DFT results

According to r2SCAN+D3(BJ), AlGa3P4 (Amm2, No. 38) has a mean electronic relative permittivity of 8.408 and a long-wavelength refractive index (mean over directions) of 2.900.
At the r2SCAN+D3(BJ) level, Mg2LaTaO6 (C2/m, No. 12) shows a mean electronic relative permittivity of 3.871 and a long-wavelength refractive index (mean over directions) of 1.968.
At the r2SCAN+D3(BJ)-ATM level, BiO2 (C2/c) shows a mean electronic relative permittivity of 6.285 and a long-wavelength refractive index (mean over directions) of 2.507.
At the PBEsol level, zinc-blende BP (F-43m) shows a mean electronic relative permittivity of 9.336, a long-wavelength refractive index (mean over directions) of 3.055 and a birefringence (extraordinary less ordinary index) of 0.000. In the lab, it shows an electronic permittivity of 7.8 (300 K) and a refractive index of 3.1 (zincblende, visible range).
At the r2SCAN level, wurtzite-derived ZnSiN2 shows a mean electronic relative permittivity of 4.793 and a long-wavelength refractive index (mean over directions) of 2.189. As measured, ZnSiN2 (Pna21) has a refractive index of 2.205 (film, at 676.4 nm, along c, TE max guided mode, assumed to be n_z).
According to r2SCAN+D3(BJ), K4ZnSb2 (R-3m, No. 166) has a mean electronic relative permittivity of 4.689 and a long-wavelength refractive index (mean over directions) of 2.165.
According to r2SCAN+D3(BJ), CaMg2Al2N4 (Cm, No. 8) has a mean electronic relative permittivity of 4.772 and a long-wavelength refractive index (mean over directions) of 2.185.
According to LDA, H4PbNCl3 (R3, No. 146) (at 4 GPa) (remark: doubtful) has a mean electronic relative permittivity of 3.951, a long-wavelength refractive index (mean over directions) of 1.988 and a birefringence (extraordinary less ordinary index) of 0.122.
At the r2SCAN+D3(BJ) level, AgGaSnO4 (I-4, No. 82) (remark: doubtful) shows a mean electronic relative permittivity of 3.823 and a long-wavelength refractive index (mean over directions) of 1.955.
At the HLE16 level, NaH3N3C3O3Cl (R3m, No. 160) (-1.5% biaxial strain parallel to (0001)) shows a mean electronic relative permittivity of 2.100, a long-wavelength refractive index (mean over directions) of 1.449 and a birefringence (extraordinary less ordinary index) of -0.242.
According to PBEsol, Ba2HfZrN4 (I-4, No. 82) has a mean electronic relative permittivity of 6.765, a long-wavelength refractive index (mean over directions) of 2.601 and a birefringence (extraordinary less ordinary index) of -0.137.
According to PBEsol+D3(BJ), K2NiF4-type Ba2SnO4 has a mean electronic relative permittivity of 4.378, a long-wavelength refractive index (mean over directions) of 2.092 and a birefringence (extraordinary less ordinary index) of 0.026.
At the PBEsol level, ZnTe (under +3% shear between [110] and [001]) (remark: doubtful) shows a mean electronic relative permittivity of 9.135 and a long-wavelength refractive index (mean over directions) of 3.022. As measured, unstrained ZnTe (cubic, point group -43m, F-43m) has a refractive index of 3.06 (single crystal, at 589 nm). As measured, unstrained ZnTe (sphalerite, F-43m) has an electronic permittivity of 7.28.
At the r2SCAN+D3(BJ) level, MgZn5TeSSe4 (Cm, No. 8) shows a mean electronic relative permittivity of 6.053 and a long-wavelength refractive index (mean over directions) of 2.460.
At the PBEsol level, Cd3ZnTe4 (P3m1, No. 156) (remark: doubtful) shows a mean electronic relative permittivity of 8.778, a mean lattice thermal conductivity at 300 K of 3.900 W/(m K), a lattice thermal conductivity across the c axis at 300 K of 3.935 W/(m K), a lattice thermal conductivity along the c axis at 300 K of 3.828 W/(m K), a mean lattice thermal conductivity at 300 K with a single isotope of each element of 3.966 W/(m K) and a long-wavelength refractive index (mean over directions) of 2.963.
At the r2SCAN+D3(BJ) level, BaCdSnO4 (Pmc21, No. 26) shows a mean electronic relative permittivity of 4.093 and a long-wavelength refractive index (mean over directions) of 2.023.
At the PBEsol level, ZrGeO4 (Cmmm, No. 65) (under biaxial strain of +3% in the (001) plane, other dimensions fixed) (remark: doubtful) shows a mean electronic relative permittivity of 5.110 and a long-wavelength refractive index (mean over directions) of 2.260.
At the PBEsol level, Al5As3Sb2 (R3m, No. 160) (remark: doubtful) shows a mean electronic relative permittivity of 10.74, a mean lattice thermal conductivity at 300 K of 29.03 W/(m K), a lattice thermal conductivity across the c axis at 300 K of 33.21 W/(m K), a lattice thermal conductivity along the c axis at 300 K of 20.69 W/(m K), a mean lattice thermal conductivity at 300 K with a single isotope of each element of 29.39 W/(m K) and a long-wavelength refractive index (mean over directions) of 3.278.
At the r2SCAN level, MgAlNS (P4/mmm, No. 123) (remark: doubtful) shows a mean electronic relative permittivity of 7.250 and a long-wavelength refractive index (mean over directions) of 2.692.
At the r2SCAN+D3(BJ)-ATM level, Na3TaO4 (C2/m, No. 12) shows a mean electronic relative permittivity of 3.330 and a long-wavelength refractive index (mean over directions) of 1.825.
According to r2SCAN, Mg3ZnGe2O8 (R-3m, No. 166) has a mean electronic relative permittivity of 3.404, a long-wavelength refractive index (mean over directions) of 1.845 and a birefringence (extraordinary less ordinary index) of -0.034.
At the PBEsol level, YAgO2 (P63/mmc, No. 194) (at 8 GPa) shows a mean electronic relative permittivity of 5.318, a long-wavelength refractive index (mean over directions) of 2.306, a birefringence (extraordinary less ordinary index) of -0.110 and a lowest optical phonon at the zone centre (negative if imaginary) of 13.62 cm⁻¹.
According to PBEsol, CaAlBiO (P63mc, No. 186) (remark: doubtful) has a mean electronic relative permittivity of 10.36, a mean lattice thermal conductivity at 300 K of 2.197 W/(m K), a lattice thermal conductivity across the c axis at 300 K of 2.178 W/(m K), a lattice thermal conductivity along the c axis at 300 K of 2.233 W/(m K), a mean lattice thermal conductivity at 300 K with a single isotope of each element of 2.199 W/(m K) and a long-wavelength refractive index (mean over directions) of 3.219.
At the r2SCAN level, LaYMo2N6 (Amm2, No. 38) (-2.25% biaxial strain parallel to (010)) (remark: doubtful) shows a mean electronic relative permittivity of 8.898 and a long-wavelength refractive index (mean over directions) of 2.983.
According to EV93, MgSnBr6 (R-3, No. 148) has a mean electronic relative permittivity of 4.402 and a long-wavelength refractive index (mean over directions) of 2.098.
At the r2SCAN level, Rb3Sc3Te4Se2 (C2/m, No. 12) shows a mean electronic relative permittivity of 6.496 and a long-wavelength refractive index (mean over directions) of 2.549.
According to r2SCAN+D3(BJ)-ATM, Rb2MgICl3 (Immm, No. 71) has a mean electronic relative permittivity of 2.608 and a long-wavelength refractive index (mean over directions) of 1.615.
According to PBEsol, LiCu2VSe2S2 (P2, No. 3) (remark: doubtful) has a mean electronic relative permittivity of 6.241 and a long-wavelength refractive index (mean over directions) of 2.498.
At the AM05+U level, ZnAl2O4 spinel shows a mean electronic relative permittivity of 3.338, a long-wavelength refractive index (mean over directions) of 1.827 and a birefringence (extraordinary less ordinary index) of 0.000. As measured, it has a refractive index of 1.805 (spinel, at 589 nm, artificial).
According to PBEsol, Y2In2Se3S3 (P1, No. 1) has a mean electronic relative permittivity of 8.839 and a long-wavelength refractive index (mean over directions) of 2.973.
At the r2SCAN+D3(BJ)-ATM level, Mg2CdZnTe2Se2 (Pmm2, No. 25) shows a mean electronic relative permittivity of 5.755 and a long-wavelength refractive index (mean over directions) of 2.399.
At the PBEsol level, AuTaO3 (R-3c) (remark: doubtful) shows a mean electronic relative permittivity of 9.089 and a long-wavelength refractive index (mean over directions) of 3.015.